Computed values

TiAlN2 in I41/amd, He trapped at a vacancy of Al, He next to 6 N and 4 Al, one Ti atom moved from its own site to a site of Al / r2SCAN (remark: not checked against measurements; the lone vacancy reconstructs, with one Ti atom moved from its own site to a site of Al) / interstitial He–vacancy binding energy without zero-point correction (positive = attractive): 3.98 eV / interstitial He–vacancy binding energy including zero-point energy (positive = attractive): 4.03 eV
TaN in P-62m, He trapped at a vacancy of N, He next to 3 Ta and 1 N / r2SCAN (remark: not checked against measurements) / interstitial He–vacancy binding energy without zero-point correction (positive = attractive): 1.10 eV / interstitial He–vacancy binding energy including zero-point energy (positive = attractive): 1.07 eV
AlOs in #221, He bound to the Os vacancy, He adjacent to 8 Al and 6 Os / r2SCAN+rVV10 on rescaled r2SCAN geometries (remark: not checked against measurements) / interstitial He–vacancy binding energy without zero-point correction (positive = attractive): 3.46 eV / energy released when the vacancy captures an interstitial He atom (positive if exothermic, with r²SCAN zero-point correction): 3.47 eV